Calculated properties

Task: estimate the r2SCAN+rVV10 result for BaLuSb [I4/mmm] (face: (0 0 1)).
Answer: mean surface energy of the equilibrium shape 0.58 J/m², share of the equilibrium shape on its main form of face 45 %, flatness of the equilibrium shape 1.95, elongation of the equilibrium shape 1, formation energy of a 5 nm particle -0.784 eV per atom and share of the equilibrium shape on {001} 45 %

Task: estimate the r2SCAN meta-GGA result for Rb2B9C2N7 [Amm2, orthorhombic].
Answer: mean surface energy of the equilibrium shape 0.67 J/m²

Task: estimate the r2SCAN meta-GGA result for CaTlF3 [R3c, rhombohedral].
Answer: mean surface energy of the equilibrium shape 0.40 J/m², flatness of the equilibrium shape 1, elongation of the equilibrium shape 1 and formation energy of a 5 nm particle -3.201 eV per atom

Q: What does r2SCAN meta-GGA give for Cd2Ti2N [P-3m1, trigonal]?
A: The mean surface energy of the equilibrium shape is 1.21 J/m², the share of the equilibrium shape on its main form of face is 39 %, the flatness of the equilibrium shape is 1.46, the elongation of the equilibrium shape is 1 and the formation energy of a 5 nm particle is -0.747 eV per atom.

Q: What does r2SCAN meta-GGA give for Ruddlesden–Popper TiLaKO4?
A: The mean surface energy of the equilibrium shape is 0.44 J/m², the share of the equilibrium shape on its main form of face is 68 %, the flatness of the equilibrium shape is 3.88, the elongation of the equilibrium shape is 1, the sphericity of the equilibrium shape is 0.67 and the formation energy of a 5 nm particle is -3.195 eV per atom.

Q: What does r2SCAN meta-GGA give for ZrRb2O3 [Cmc21, orthorhombic]?
A: The mean surface energy of the equilibrium shape is 0.47 J/m² and the flatness of the equilibrium shape is 1.

Task: estimate the r2SCAN meta-GGA result for HfPbS3 [Pnma, orthorhombic].
Answer: mean surface energy of the equilibrium shape 0.25 J/m², share of the equilibrium shape on its main form of face 46 %, flatness of the equilibrium shape 1.62, elongation of the equilibrium shape 1.89, sphericity of the equilibrium shape 0.78 and formation energy of a 5 nm particle -1.306 eV per atom

Q: What does r2SCAN meta-GGA give for SrO [P63/mmc, hexagonal]?
A: The mean surface energy of the equilibrium shape is 0.64 J/m², the share of the equilibrium shape on its main form of face is 39 %, the flatness of the equilibrium shape is 1.1, the elongation of the equilibrium shape is 1, the sphericity of the equilibrium shape is 0.86 and the formation energy of a 5 nm particle is -2.777 eV per atom.